[PBEsol ΔSCF on r²SCAN+rVV10 geometries] hydroxylated monoclinic HfO2(-111), with 2.3 terminal OH and 2.3 bridging OH per nm², surface O atom (bonded to 2 Hf, and to Hf of the adsorbate; 0.7 Å below the adsorbate-free surface's top heavy atom) beside the adsorbed product of the step O-H* + O-HfBr3* → (O)2HfBr2* + HBr (earlier: HfBr4 binds at O-H and loses Br as HBr), coverage 0.76 per nm² (remark: its lab check passed, but had no case like this; the product may have lower forms): BE(O 1s) relative to E_vac of the surface prior to adsorption (single-line experimental calibration) = 535.39 eV, O 1s chemical shift referenced to the substrate's own O 1s line = 0.04 eV
[r²SCAN ΔSCF on r²SCAN+rVV10 geometries] (101) surface of α-cristobalite SiO2 with a single-silanol density of 4.9 nm⁻², surface O atom (bonded to Si, and to Al of the adsorbate; 0.3 Å below the adsorbate-free surface's top heavy atom) beside the adsorbed product of the step O-H* + AlMe2Cl → O-AlMeCl* + CH4, adsorbate coverage of 0.61 per nm² (remark: its lab check passed, but had no case like this; the product may have lower forms): BE(O 1s) relative to E_vac of the surface prior to adsorption (single-line experimental calibration) = 536.88 eV, O 1s chemical shift referenced to the substrate's own O 1s line = -1.09 eV, O 1s core-level shift excluding final-state screening, relative to the same line of the substrate = -0.99 eV, final-state component of the O 1s CLS (referenced to the substrate line) = -0.10 eV